Simulation summary

Within LAK on r2SCAN geometries, an In atom (bonded to 6 O; 2.70 Å from the defect) at interstitial H (charge -1; as a hydroxyl; nearest metals Ga at 2.4 Å, In at 2.7 Å, In at 2.8 Å, Ga at 2.8 Å and In at 3.0 Å) in In-Ga-O in the amorphous phase (In:Ga at. ratio 2:1) (remark: such values missed their lab check, which had only other elements; a learned potential made the glass; it may ionize in a larger cell; metals trap two of the electrons, and in HSE06 such forms are almost never as stable as charge +1) is found to have a ¹¹⁵In quadrupolar coupling constant C_Q of 291 MHz. SiH3Cl adsorbed on Si-terminated MnP-type RhSi(011) (axes b < a < c) precovered with 4.4 PF3 per nm² (1.58 nm² cell) was studied in RPBE//rev-vdW-DF2 (remark: the same calculation in rev-vdW-DF2 missed its lab check on clean surfaces; an adsorbed state may be short-lived; it binds differently on the clean surface), where its change in E_ads with respect to the pristine surface (positive = less strongly bound) equals 0.22 eV. HF* on CsCl-structured RuSi(110), Ru/Si-terminated, precovered with 15.4 F nm⁻² (0.97 nm² cell) was studied in rev-vdW-DF2 (remark: the surface itself rearranges; the layer rearranges into a lower form than its reference; an adsorbed state may be short-lived; the layer has a lower arrangement that the search missed; the search may have missed a lower arrangement of the layer; may include a further rebuilding of the surface; the layer is metastable), where its net QTAIM charge on the adsorbate equals 0.00 e, its Δφ on adsorption equals 0.26 eV and its highest harmonic vibrational frequency of the adsorbate equals 3858 1/cm. hafnium–oxygen bond rupture by the combined action of HF and H3O⁺ in water for the Hf(OSiH3)2(OH)–OSiH3 cluster representing hafnium silicate (3 further explicit waters, etchant at 1 mol/L, its parts already together, a path on which the metal first binds the new group) was studied in PBE0-D3(BJ)/SMD//B3LYP-D4 (remark: this method missed its lab check; in ωB97M-V/SMD it lies below a neighboring minimum, so is no barrier from that side; includes the metal's uptake of water; the metal may hold too few waters; forms with a further bridge, which can be much lower, were left out), where its Gibbs free energy of the second transition state (H transfer) relative to the separated reactants at 25 °C equals -79.9 kJ mol⁻¹. a shorted Hf0.5Zr0.5O2-based FeCAP (Pca21 phase, (001) orientation) with CoSi2(001) electrodes terminated by silicon (8 cation planes thick, ordered alloy, fluorite-type CoSi2 strained to fit the film, abrupt single-domain model, polarization counted from cubic fluorite, with 1/2 O removed for each outermost cation at its top interface) was studied in TASK on r2SCAN+rVV10 geometries (remark: not checked against measurements; the electrode is strained by up to 5.1%), where its difference in electron barrier height averaged over both contacts (upward minus downward polarisation) equals -0.35 eV. A gain peak (mostly the O-H stretch of hydrogen-bonded OH bonded to In and Zr) in the infrared difference spectrum (after less before, reacting groups only, field normal to the surface, 20 cm-1 line width) of the step O-ZrCl3* + H2O → O-ZrCl2(OH)* + HCl (earlier: ZrCl4 binds at O-H and loses Cl as HCl) on amorphous InGaZnO4 with 6.9 OH per nm² (1.2 nm² cell) was studied in r2SCAN+rVV10 (remark: such values missed their lab check in r2SCAN+rVV10; one small patch, and a learned potential made the glass; other bonds also changed, which the equation doesn't show; the product may have lower forms), where its harmonic frequency ω equals 3041 1/cm. Within rev-vdW-DF2, Rh(MeCp)(chd) adsorbed on Rh(211) precovered with 7.3 CO per nm² (1.78 nm² cell, chd: 1,3-cyclohexadiene) is found to have a shortest bond between an Rh atom of the adsorbate and an Rh atom of the surface of 2.62 Å, a closest C(ads)–Rh(surf) contact of 2.14 Å, a longest Rh-C bond length in the adsorbate of 2.42 Å and a maximum C-C bond length within the adsorbate of 1.54 Å. an isolated GaN(100) slab of 8 cation planes built from the B1 (Fm-3m) phase (2×2 cell, with 3 H2O taken up on each face per 36 Å² cell) was studied in PBEsol on r2SCAN+rVV10 geometries (remark: not checked against measurements), where its polymorph energy of the parent crystal versus bulk wurtzite (P63mc) equals 873.2 meV per cation. The band of the bend of NH bonded to two Si (mixed with the antisymmetric Si-N stretch of NH bonded to two Si; the higher in wavenumber of 2 such; 2 modes per cell) at the reacting site after the step N-H* + HfCl4 → N-HfCl3* + HCl on β-Si3N4(0001) (NH2: 6.0 nm⁻², NH: 6.0 nm⁻²) (1.5 nm² cell) was studied in rev-vdW-DF2 (remark: such values missed their lab check in r2SCAN+rVV10; the product may have lower forms), where its intensity-weighted centroid of the harmonic frequencies equals 1134 1/cm. Within optB88-vdW//rev-vdW-DF2, Ni(acac)2 adsorbed on Ni/Si-terminated NiSi(111) precovered with 2.6 H per nm² (1.54 nm² cell, acac: acetylacetonate) (remark: the same calculation in rev-vdW-DF2 missed its lab check on clean surfaces) is found to have an adsorption energy ΔE_ads (exothermic negative) of -2.59 eV. Within one-shot HSE06 on r2SCAN+rVV10 orbitals and geometries, a free-standing (111) film of 4 cation layers cut from brookite (Pbca) TiO2 (indexed on a 9.2 × 5.4 × 5.1 Å cell, with 4 HF taken up on each face per 74 Å² cell) (remark: not checked against measurements; sensitive to the arrangement of H; the k-mesh can miss a band edge) is found to have a two-surface average ionization energy (IE) of 8.91 eV. A Zr_{Hf}-S_{O} pair in monoclinic HfO2 (charge -1, spin 1/2, on the O site with 3 Hf at a mean 2.08 Å, about C1 symmetry, nucleus: Hf with 7 O at 2.05 to 2.25 Å, 3.3 Å from the atom with the most spin) was studied in DD-PBE0 on HSE06 geometries, where its Voronoi atomic spin population ρ equals 0.028 electrons. CH3CH(CH3)OH* dissociation to CH3CH(CH3)O* + H* on (CH3)3CN/Mo(110) with 2.9 (CH3)3CN species/nm² (1.75 nm² cell) was studied in rev-vdW-DF2 (remark: this method missed its lab check on clean surfaces' barriers; any barrier to entering the layer is left out), where its apparent activation barrier, referenced to the gas-phase reactant equals -0.26 eV. Within G0W0@ωB97X-D3(BJ)//ωB97X-D3(BJ), gaseous PMe (name: methylphosphorus) (remark: not checked against measurements) is found to have an electron binding energy of occupied level 1, numbered downward from the highest with degenerate levels taken together of 9.2 eV, an electron binding energy of occupied level 2, numbered downward from the highest with degenerate levels taken together of 11.0 eV, an electron binding energy of occupied level 3, numbered downward from the highest with degenerate levels taken together of 11.8 eV, an electron binding energy of occupied level 4, numbered downward from the highest with degenerate levels taken together of 14.7 eV, an electron binding energy of occupied level 5, numbered downward from the highest with degenerate levels taken together of 15.1 eV and an electron binding energy of occupied level 6, numbered downward from the highest with degenerate levels taken together of 16.8 eV. Within PBEsol on HSE06 geometries, a Mo_{In} center in bixbyite In2O3 [Ia-3] (charge +1, spin 1, on the In site with 6 O at a mean 2.19 Å, about C2 symmetry, nucleus: In with 6 O at 2.13 to 2.26 Å, 3.38 Å from the atom with the most spin, mean of 2 alike) is found to have a ¹¹⁵In nuclear quadrupole coupling constant of 114 MHz and a Voronoi atomic spin population ρ of 0.013 electrons. Within r2SCAN+rVV10, the reaction O-Si(OEt)3* + NH2 → O-Si(OEt)2(OCHMe)* + NH3 (hydrogen abstraction by a radical; following O-H* + Si(OEt)4 → O-Si(OEt)3* + EtOH; the grafted Si is bonded to one O of the surface) on (101) surface of α-cristobalite SiO2 with 4.9 Q³ silanols per nm² (1.63 nm² cell) is found to have a ZPE correction to the activation energy relative to the adsorbed state of -0.06 eV, a zero-point energy correction to the transition-state energy relative to the separated reactants of -0.03 eV and a change in zero-point energy from isolated reactants to isolated products of 0.02 eV. gaseous YCl3(PMe3) (name: trichloro(trimethylphosphine)yttrium) was studied in PBE0-D3(BJ)//ωB97X-D3(BJ) (remark: not checked against measurements), where its VIE equals 9.75 eV, its adiabatic ionization energy (AIE) equals 8.48 eV, its adiabatic electron affinity equals 0.61 eV and its VDE of the anion equals 1.19 eV. Within PBEsol on HSE06 geometries, a Mo_{Ga} center in monoclinic Ga2O3 (charge +1, spin 1, on the Ga site with 6 O at a mean 2.00 Å, about C1 symmetry, nucleus: Ga with 6 O at 1.92 to 2.13 Å, 3.16 Å from the atom with the most spin) is found to have an e²qQ/h for ⁶⁹Ga of 11.6 MHz and a Voronoi atomic spin population ρ of 0.011 electrons. A surface Ti atom (bonded to 5 N, and to O and Al of the adsorbate; 0.1 Å below the adsorbate-free surface's top heavy atom) beside the adsorbed product of the step AlMe2(OiPr) → AlMe(OiPr)* + Me* on clean TiN(100) (coverage 0.86 per nm²) was studied in PBEsol ΔSCF on r2SCAN+rVV10 geometries (remark: its lab check passed, but had no case like this; the program warned about the relaxation's electronic state; the product may have lower forms), where its Ti 2p3/2 BE shift from the substrate signal equals -0.24 eV. An H on metal at an O vacancy holding two H (charge 0) in Ga-Zn-O in the amorphous phase (Ga:Zn at. ratio 1:5) was studied in LAK on r2SCAN geometries (remark: such values missed their lab check, which had only other elements; a learned potential made the glass; most sites include a lasting rearrangement of the glass), where its magnitude of the ²H quadrupole coupling constant C_Q (e²qQ/h), mean of 4 sites bonded to 3 Zn equals 0.049 MHz. c-[CH(SiI2)CHCHCHCH] adsorbed on Mo5Si3(110) with Si termination was studied in r2SCAN+rVV10//rev-vdW-DF2 (remark: the same calculation in rev-vdW-DF2 missed its lab check; some starts fell apart, so it may be short-lived), where its formation energy relative to HI(g), SiH4(g), CH4(g) and H2(g) equals 2.70 eV. Within HSE06, near-interfacial V_O defect with one F atom added, a-SiO2 on a-InGaZnO4 (1.2 Å into the amorphous InGaZnO4 from interface 2) (remark: one site in one model; includes a wider rearrangement of the stack; a lower structure may be missing; not checked against measurements) is found to have a F binding energy relative to interstitial F 5.1 Å into a-InGaZnO4, positive if bound, E_F at the VBM of a-InGaZnO4 of 2.47 eV and an E_bind (> 0 if bound) relative to interstitial F 5.1 Å into amorphous InGaZnO4, E_F at mid-gap (a-InGaZnO4) of 2.47 eV. antipolar orthorhombic (Pbca) Hf0.5Zr0.5O2 with Pr on 6.25% of the cation sites and compensating vacancies on 1.56% of the O sites (stress-free, one quasi-random Hf15Zr15Pr2O63 cell) was studied in r2SCAN (remark: not checked against measurements), where its ΔE vs. Pca2_1 equals -7.0 meV per formula unit. the reaction Ti(N(CH3)2)3* → Ti(N(CH3)2)2* + N(CH3)2* on Si/Ti-terminated Ti5Si3(0001) was studied in harmonic transition-state theory on r2SCAN+rVV10//rev-vdW-DF2 (remark: the same calculation in rev-vdW-DF2 missed its lab check on barriers; run without spin, with rev-vdW-DF2's change with spin added; the program warned about an electronic state), where its log10(k_1/s⁻¹), forward step, T = 200 °C equals 9.2, its log10(k_1/s⁻¹), forward step, T = 300 °C equals 9.9, its log10(k_1/s⁻¹), forward step, T = 400 °C equals 10.5 and its log10 of the site-normalized backward rate constant in s⁻¹ at unit coverages, 300 °C equals 5.2. The ligand transfer F* + SiFCl3 → Cl* + SiF2Cl2, which hands Cl to a top Al atom (originally bonded to 3 O and 3 F) on α-Al2O3(0001) slab with a fluorinated surface holding 15.3 F per nm² (1.37 nm² cell) was studied in ωB97M-V//r2SCAN+rVV10 (remark: not checked against measurements; a surface atom is also pulled from its site), where its energy change from the separated reactants to the products as adsorbed, desorption not included equals 1.74 eV. zinc blende AlN with Zn on 25% of the cation sites and Mo on 8.33% of the cation sites (stress-free, one quasi-random Al32Zn12Mo4N48 cell) was studied in HSE06 on r2SCAN+rVV10 geometries (remark: not checked against measurements; an electronic state is unsure), where its highest occupied level relative to that of the wurtzite phase, aligned at the anions equals -0.37 eV and its shift of the conduction band minimum from its wurtzite-phase value, referenced to the anions equals 0.42 eV. Within transition-state theory on PBEsol with r2SCAN+rVV10's prefactor, a single Co adatom at an A step (with a square microfacet) of Re(0001) (remark: the same calculation in r2SCAN+rVV10 missed its lab check on barriers; functionals disagree on its spin) is found to have a Γ_hop per path for step descent at 25 °C of 0.0096 s⁻¹, a Γ_hop per path for step descent at 100 °C of 8.4 s⁻¹, a Γ_hop per path for step descent at 250 °C of 19000 s⁻¹ and a Γ_hop per path for step descent at 400 °C of 1.4e+06 s⁻¹. Al(CH3)2Cl adsorbed on Al-terminated θ-CuAl2(001) precovered with 2.2 Me-amd per nm² (1.83 nm² cell, Me-amd: N,N'-dimethylacetamidinate) was studied in rev-vdW-DF2 (remark: the layer rearranges into a lower form than its reference), where its shortest bond between an Al atom of the adsorbate and an Al atom of the surface equals 2.75 Å, its closest Cl(ads)–Al(surf) contact equals 2.51 Å, its longest Al-C bond length in the adsorbate equals 2.00 Å and its internal Al-Cl bond length of the adsorbate equals 2.30 Å. An O atom (neighbours Zn at 1.99 Å (which has 3 O), Zn at 2.06 Å (4 O), In at 2.12 Å (5 O), In at 2.19 Å (6 O); 2.0 Å from the defect) at an O vacancy (charge 0; the missing O was bonded to 3 In and 1 Zn; nearest metals In at 1.8 Å, In at 2.0 Å, Zn at 2.5 Å, In at 2.7 Å and In at 3.5 Å) in In-Zn-O in the amorphous phase (In:Zn at. ratio 1:3) was studied in r2SCAN ΔSCF (remark: not checked against measurements; a learned potential made the glass; it may ionize in a larger cell), where its O 1s core-level binding energy shift relative to the O average in the defect-free film equals 0.14 eV. Within rev-vdW-DF2, (NO)_S defect in isolated 1L 1T-HfS2 (remark: not checked against measurements) is found to have a formation energy when neutral (from N2 gas, O2 gas and α-S) of -0.99 eV. Within PBEsol on r2SCAN geometries, an extra Y atom in amorphous ZrO2 (charge +3, Fermi level at mid-gap, mean over cells' lowest sites) (remark: not checked against measurements; a learned potential made the glass) is found to have a solution energy relative to bulk Y of -6.10 eV and an insertion energy relative to an isolated Y atom of -10.71 eV. A H_{i}-Y_{Zr} pair in monoclinic ZrO2 [P21/c] (charge 0, atom: O with 1 H at 0.98 Å, 2 Zr at 2.17 to 2.27 Å, 1 Y at 2.27 Å and 1 O at 2.58 Å, 1.0 Å from the defect) was studied in r2SCAN ΔSCF (remark: such values missed their lab check), where its O 1s BE shift referenced to the same crystallographic site in the pristine host equals 2.08 eV, its O 1s BE shift referenced to the mean over O sites in the pristine host equals 1.86 eV, its O 1s initial-state CLS vs. the equivalent site in defect-free bulk equals 1.23 eV and its final-state relaxation contribution to the O 1s BE shift from the perfect-lattice value at the same site equals 0.85 eV.